Crystal  Symmetry  Functional  Result
tetragonal Dy$_{2}$FeGa$_{8}$  P4/mmm, no. 123  r2SCAN  worst-axis ρ$_{0λ}$ 22.8 ×10⁻¹⁶ Ω m²
strontium calcium protactinium oxide (Sr2CaPaO6)  #14  r2SCAN  volume per atom 16 Å^3/atom
monoclinic BiCuIrO$_{6}$  Pc, no. 7  r2SCAN  conduction-band effective mass 1.00 m₀
rhombohedral Au$_{4}$InGa$_{2}$  R$\bar{3}$m, no. 166  r2SCAN  real part of the relative permittivity at 633 nm -23; dielectric loss factor ε″ at 633 nm wavelength 16